Computed values

Calculations on interstitial N in Li8N2Te in I41md with r²SCAN with HSE06 band edges yield a number of unpaired electrons per defect of charge +2 of 1, a number of unpaired electrons per defect of charge +1 of 2, a number of unpaired electrons per defect of charge 0 of 1, a number of unpaired electrons per defect of charge -1 of 0.00, a number of unpaired electrons per defect of charge -2 of 1 and a number of unpaired electrons per defect of charge -3 of 0.00. Calculations on a substitutional Ga impurity at the Ge site (Ga(Ge)) in cubic Ge(SeO3)2 in Pa-3 with r²SCAN with HSE06 band edges yield a number of unpaired electrons per defect of charge +1 of 0.00, a number of unpaired electrons per defect of charge 0 of 1 and a number of unpaired electrons per defect of charge -1 of 0.00. Calculations on a substitutional C impurity at the N site (C(N)) in monoclinic Zn(N3)2 in P21/c (4e site (0.41, 0.57, 0.82)) with r²SCAN+rVV10 with HSE06 band edges yield a number of unpaired electrons per defect of charge 0 of 1 and a number of unpaired electrons per defect of charge -1 of 0.00. With r²SCAN with HSE06 band edges, we obtain for N vacancy in Ba3Ca2Si2N6 in C2/c (site 8f at 0.06 0.45 0.37) a number of unpaired electrons per defect of charge +3 of 0.00, a number of unpaired electrons per defect of charge +2 of 1, a number of unpaired electrons per defect of charge +1 of 0.00 and a number of unpaired electrons per defect of charge 0 of 1. With r²SCAN+rVV10 with HSE06 band edges, we obtain for As on the Ga site (As(Ga)) in chalcopyrite InGaAs2 (remark: further charges may be stable) a number of unpaired electrons per defect of charge +2 of 0.00, a number of unpaired electrons per defect of charge +1 of 1 and a number of unpaired electrons per defect of charge 0 of 0.00. With r²SCAN with HSE06 band edges, we obtain for a H interstitial defect (H(i)) in tetragonal BeCN2 in I-4m2 a number of unpaired electrons per defect of charge +1 of 0.00, a number of unpaired electrons per defect of charge 0 of 1 and a number of unpaired electrons per defect of charge -1 of 0.00. With r²SCAN+rVV10 with HSE06 band edges, we obtain for Br on Te's site in trigonal Te in P3121 a number of unpaired electrons per defect of charge +1 of 0.00, a number of unpaired electrons per defect of charge 0 of 1 and a number of unpaired electrons per defect of charge -1 of 0.00. With r²SCAN with HSE06 band edges, we obtain for a substitutional Mg impurity at the Ga site (Mg(Ga)) in CuAu-ordered GaAlN2 in P-4m2 (remark: further charges may be stable) a number of unpaired electrons per defect of charge 0 of 1 and a number of unpaired electrons per defect of charge -1 of 0.00. With r²SCAN+rVV10 with HSE06 band edges, we obtain for Te on Cd's site in Cd4ZnTe5 in R3m (site 3a at 0 0 0.2) a number of unpaired electrons per defect of charge +2 of 0.00, a number of unpaired electrons per defect of charge +1 of 1, a number of unpaired electrons per defect of charge 0 of 0.00, a number of unpaired electrons per defect of charge -1 of 1 and a number of unpaired electrons per defect of charge -2 of 0.00. With r²SCAN with HSE06 band edges, we obtain for interstitial O in FrSc(SeO4)2 in P-3 a number of unpaired electrons per defect of charge +2 of 2, a number of unpaired electrons per defect of charge +1 of 1, a number of unpaired electrons per defect of charge 0 of 2 and a number of unpaired electrons per defect of charge -2 of 0.00. With r²SCAN with HSE06 band edges, we obtain for a substitutional Zn impurity at the Li site (Zn(Li)) in antifluorite Li2O a number of unpaired electrons per defect of charge +1 of 0.00, a number of unpaired electrons per defect of charge 0 of 1 and a number of unpaired electrons per defect of charge -1 of 0.00. With r²SCAN+rVV10 with HSE06 band edges, we obtain for a substitutional O impurity at the Bi site (O(Bi)) in monoclinic Ca6Bi2AsP in P21/c a number of unpaired electrons per defect of charge +1 of 0.00 and a number of unpaired electrons per defect of charge 0 of 1.